First-principles data

wurtzite GaN, As(N)–V(N) complex, charge 0, spin 1/2, about Cs symmetry, nucleus: N with 4 Ga at 1.92 to 1.97 Å, 4.7 Å from the atom with the most spin
functional: r²SCAN on HSE06 geometries
remark: in a test radical the isotropic part was over 25% off the all-electron value
isotropic part of the nitrogen-14 hyperfine tensor: 31.7 MHz
nitrogen-14 anisotropic hyperfine parameter (A∥ − a)/2: 3.95 MHz